Task: estimate the MACE-MPA-0 (machine-learned potential) result for CaRuO2S [P4/mmm].
Answer: volume per atom 15.7 A^3/atom

Task: estimate the PBEsol result for NdZn2Si2 [I4/mmm] (at 2 gigapascals).
Answer: net spin moment 0.71 μB/atom

Q: What does PET-OMAD-S (machine-learned potential) give for InAl3As4 [P-4m2] (remark: without LO-TO splitting)?
A: The highest optical phonon frequency at Γ is 370 cm-1.

Q: What does r2SCAN+rVV10 give for TaOCl3 [P4_2/mnm] (at 1.5 gigapascals)?
A: The volume per atom is 21.1 A^3/atom.

Q: What does PBE give for ordered Mg0.5Zn0.5O [Pmn2_1] (+1% strain applied along the [010] axis)?
A: The average electron effective mass is 0.28 m_0.

Task: estimate the PBEsol result for KLaRu2O6 [Amm2] (under biaxial strain of +3.6% in the (001) plane) (remark: without LO-TO splitting).
Answer: highest optical phonon frequency at Γ 662 cm-1

Q: What does MACE-MPA-0 (machine-learned potential) give for rhombohedral BaTiO3 (under biaxial strain of +1.5% in the (0001) plane)?
A: The energy relative to the unstrained structure is 5.112 meV/atom and the half-trace of the in-plane stress tensor (compression negative) is 3.881 GPa.

Task: estimate the PBEsol result for Hg5S2Se2Te [Imm2] (strained +3% in shear between [010] and [100]).
Answer: energy relative to the unstrained structure 0.601 meV/atom and stress in shear 0.229 GPa